Calculations on a vacancy of Mo beside an adatom of H in free-standing monolayer 2H-MoS2 with rev-vdW-DF2 (remark: not checked against measurements) yield an Eb for neutral defects (positive means attraction) of 2.19 eV. With r2SCAN+rVV10, we obtain for V_Se + V_Se (adjacent, same plane) in freestanding 1L WSe2 (2H phase) (remark: not checked against measurements) an Eb for neutral defects (positive means attraction) of 0.05 eV. With RPBE, we obtain for Al_Li-V_Li pair in LiAl in Fd-3m, No. 227 (remark: not checked against measurements) an Eb for Li vacancy and Al on Li's site (positive means attraction) of 0.05 eV. With r2SCAN+rVV10, we obtain for N on S's site beside N on S's site in the same plane in free-standing monolayer 2H-WS2 (remark: not checked against measurements) an Eb for neutral defects (positive means attraction) of 0.25 eV. With r2SCAN+rVV10, we obtain for rhenium atom replacing molybdenum next to a missing tellurium atom in a free-standing 2H-MoTe2 monolayer (remark: not checked against measurements) an Eb for neutral defects (positive means attraction) of 0.46 eV. With r2SCAN+rVV10, we obtain for the Ge_B–H_ad complex in free-standing monolayer h-BN (remark: depends on the cell's size; not checked against measurements) an Eb for neutral defects (positive means attraction) of 3.53 eV. With rev-vdW-DF2, we obtain for Ta_Mo with adjacent adsorbed H in monolayer 2H-MoSe2 without substrate (remark: the same atoms are lower as another defect; not checked against measurements) an Eb for neutral defects (positive means attraction) of 1.25 eV. With RPBE, we obtain for Si_Ru-V_Ru pair in Ru2Si in Pnma, No. 62 (remark: not checked against measurements) an Eb for Ru vacancy and Si on Ru's site (positive means attraction) of 0.22 eV.